O$_{5}$WZr [P4/n] | r2SCAN+U (remark: without LO-TO splitting) | highest optical phonon frequency at Γ 969 cm^-1
C$_{9}$CaN$_{18}$Na$_{12}$Sr$_{2}$ [P$\bar{3}$m1] | r²SCAN (remark: without LO-TO splitting) | highest optical phonon frequency at Γ 2144 cm^-1
Al$_{3}$As$_{3}$SeZn [Pmn2$_{1}$] | HSEsol (remark: without LO-TO splitting) | highest optical phonon frequency at Γ 386 cm^-1
Mg$_{3}$N$_{3}$OTa [R3m] | r²SCAN (remark: without LO-TO splitting) | highest optical phonon frequency at Γ 648 cm^-1
Mg3Te2I2 [Pmn21] | r2SCAN+rVV10 (remark: without LO-TO splitting) | highest optical phonon frequency at Γ 323 cm^-1
P$_{3}$PaSr$_{2}$ [C2/m] | r²SCAN (remark: without LO-TO splitting) | highest optical phonon frequency at Γ 310 cm^-1
Ge$_{2}$O$_{10}$Ti$_{3}$ [Cmm2] | HSE (remark: without LO-TO splitting) | highest optical phonon frequency at Γ 839 cm^-1
GeO$_{6}$TiW [Cmmm] | r²SCAN (remark: without LO-TO splitting) | highest optical phonon frequency at Γ 888 cm^-1
I$_{8}$Li$_{7}$ [C2] | r2SCAN+D4 (remark: without LO-TO splitting) | highest optical phonon frequency at Γ 334 cm^-1
Al$_{2}$La$_{8}$LuO$_{24}$Sc$_{5}$ [P$\bar{1}$] | r²SCAN (remark: without LO-TO splitting) | highest optical phonon frequency at Γ 706 cm^-1
F$_{2}$SSr$_{2}$ [P$\bar{3}$m1] | PBE0 (remark: without LO-TO splitting) | highest optical phonon frequency at Γ 287 cm^-1
CuLiO$_{3}$Ti [R3c] | HSE (remark: without LO-TO splitting) | highest optical phonon frequency at Γ 762 cm^-1